Computed values

| crystal | space group | system | theory | remark | result |
|---|---|---|---|---|---|
| 4H-SiC | P6_3mc | point defect Au_Si, on the hexagonal site of Si, net spin 2 μB at charge -1 and 1 μB at charge -2 | r²SCAN | - | configuration-coordinate difference ΔQ between the q = -1 and q = -2 equilibrium geometries 1.07 amu^½ Å; peak atomic displacement for the -1/-2 charge-state pair 0.06 Å |
| Ga vacancy near the interface of Al2O3 on GaN(0001) | - | 6.1 Å into the GaN from interface 1, the Ga face, (0001), of GaN against Al2O3, at a site bonded to 4 N | HSE06 | one site in one model; the defect moves or rebonds away from this site; not converged with the cell's size; this method missed its lab check; includes rebonding | configuration-coordinate difference ΔQ between the +2 and 0 charge states 12.1 amu^½ Å |
| m-HfO2 | - | point defect N_O, on the O site with 3 Hf neighbours at a mean 2.08 Å, net spin 1 μB at charge +2 and 0 μB at charge +1, in a metastable form at charge +1 | r²SCAN | it has rearranged away from the named sites; one charge is never the lowest (negative U) | configuration-coordinate difference ΔQ between the q = +2 and q = +1 equilibrium geometries 4.78 amu^½ Å; peak atomic displacement for the +2/+1 charge-state pair 0.46 Å |
| α-quartz SiO2 | - | point defect F_O, net spin 1 μB at charge 0 and 0 μB at charge -1, in a metastable form at charge 0 | HSE06 | one charge is never the lowest (negative U); it has rearranged away from the named sites | configuration-coordinate difference ΔQ between the q = 0 and q = -1 equilibrium geometries 8.09 amu^½ Å; peak atomic displacement for the 0/-1 charge-state pair 0.89 Å |
| wurtzite GaN | P63mc | interstitial Ni, net spin 2 μB at charge +2 and 1 μB at charge +1 | HISS | - | configuration-coordinate difference ΔQ between the q = +2 and q = +1 equilibrium geometries 4.48 amu^½ Å; peak atomic displacement for the +2/+1 charge-state pair 0.47 Å |
| wurtzite AlN | P63mc | Si on N's site, net spin 1 μB at charge 0 and 0 μB at charge -1 | r²SCAN | - | configuration-coordinate difference ΔQ between the q = 0 and q = -1 equilibrium geometries 1.41 amu^½ Å; peak atomic displacement for the 0/-1 charge-state pair 0.13 Å |
| beta-Ga2O3 | C2/m | Li on Ga's site, on the Ga site with 4 O neighbours at a mean 1.84 Å, net spin 3 μB at charge +1 and 2 μB at charge 0, in a metastable form at charge 0 | r²SCAN | the spin is unsure | configuration-coordinate difference ΔQ between the q = +1 and q = 0 equilibrium geometries 1.95 amu^½ Å; peak atomic displacement for the +1/0 charge-state pair 0.13 Å |
| diamond cubic Si | - | point defect Bi_Si, net spin 0 μB at charge +1 and 1 μB at charge 0 | HSE06 | depends on the cell's size | configuration-coordinate difference ΔQ between the q = +1 and q = 0 equilibrium geometries 0.26 amu^½ Å; peak atomic displacement for the +1/0 charge-state pair 0.02 Å |
| InGaZnO4 | P2/m | point defect Ga_i, with its cations ordered, net spin 1 μB at charge +2 and 0 μB at charge +1, in a metastable form at charge +2 | r²SCAN | one charge is never the lowest (negative U); the same atoms are lower as another defect | configuration-coordinate difference ΔQ between the q = +2 and q = +1 equilibrium geometries 1.48 amu^½ Å; peak atomic displacement for the +2/+1 charge-state pair 0.10 Å |
| alpha-Al2O3 | R-3c | point defect C_i, net spin 0 μB at charge +4 and 1 μB at charge +3, in a metastable form at charge +3 | r²SCAN | the same atoms are lower as another defect; an unsure charge correction | configuration-coordinate difference ΔQ between the q = +4 and q = +3 equilibrium geometries 4.21 amu^½ Å; peak atomic displacement for the +4/+3 charge-state pair 0.77 Å |
| an O vacancy near the interface of amorphous Al2O3 on amorphous In3GaZn2O8 | - | 1.1 Å into the amorphous In3GaZn2O8 from interface 1, at a site bonded to 1 Ga + 1 In + 1 Zn | HSE06 | one site in one model; one charge is only metastable; the glass itself may hold the carrier; includes a wider rearrangement of the stack; not converged with the cell's size; a lower structure may be missing; this method missed its lab check; includes rebonding | configuration-coordinate difference ΔQ between the +2 and 0 charge states 28.0 amu^½ Å |
| H_i near the a-Al2O3/bixbyite In2O3(001) interface | - | 7.3 Å into the bixbyite In2O3 from interface 1, bonded to 1 O at charge +1, bonded to 2 In at charge -1 | HSE06 | one site in one model; one charge is only metastable; its depth differs with its charge; this method missed its lab check; includes rebonding | configuration-coordinate difference ΔQ between the +1 and -1 charge states 6.9 amu^½ Å |